First-principles data

Calculations on WSSe (Se-W-S upward) atop WSSe (S-W-Se upward) in the stacking halfway from AbA BcB to AbA CaC (under a vertical pressure of 2 GPa, sites lettered from the bottom, anions in capitals) with r2SCAN+rVV10 (remark: not checked against measurements) yield a ΔH relative to AbA BcB of 23.42 meV per unit cell and an interlayer distance between facing atomic planes of 3.202 angstrom.